Computed values

When monoclinic Na6CdGe2 in C2/m is calculated with r2SCAN, the number of electrons in occupied 4d states per Cd atom is 9.9, the E_F-referenced center of mass of the occupied Cd 4d partial DOS is -9.33 eV, the number of electrons in occupied 4s states per Ge atom is 1.7, the E_F-referenced center of mass of the occupied Ge 4s partial DOS is -7.74 eV, the number of electrons in occupied 4p states per Ge atom is 4.0 and the E_F-referenced center of mass of the occupied Ge 4p partial DOS is -1.42 eV.
When hexagonal Ti2MnFe3 in P6_3/mmc is calculated with r2SCAN, the shortest Fe–Fe distance is 2.37 Å, the Mn–Fe nearest-neighbor distance is 2.46 Å and the Ti–Mn nearest-neighbor distance is 2.83 Å.
We ran HSE06 on triclinic Na5H7Se4O18 in P-1 and found that its calculated min. direct gap is 5.72 eV and its calculated band gap in the presence of spin-orbit coupling is 5.72 eV.
When SnGeTe2 in Pm is calculated with r2SCAN+SOC, the r2SCAN band gap with spin-orbit coupling is 0.00 eV.
We ran r2SCAN on orthorhombic Y6Pd5Zn in Cmmm and found that its enthalpy of formation is -0.80 eV atom⁻¹.
We ran r2SCAN on the 119Sn Mössbauer effect in hexagonal PdAu6Sn in P-6m2 and found that its δ_IS (Sn, rel. to CaSnO3 or SnO2) is 2.16 mm/s, its electric quadrupole splitting at the tin nucleus is -0.12 mm/s, its electric field gradient V_zz at Sn is 1.47 ×10²¹ V/m² and its η of the EFG at Sn is 0.00.
When MnRh2Pt in P4/mmm is calculated with r2SCAN, the total magnetic moment per atom is 0.00 μ_B/atom.
We ran r2SCAN on monoclinic AgPdO2 in C2/m and found that its modulus of rigidity (G) is 27.7 GPa, its modulus of elasticity in tension is 74.6 GPa, its Poisson's coefficient ν is 0.35, its volumetric mass density is 7.52 g/cm^3, its bulk modulus −V(∂P/∂V) is 46.2 GPa and its universal elastic anisotropy (A_U) is 10.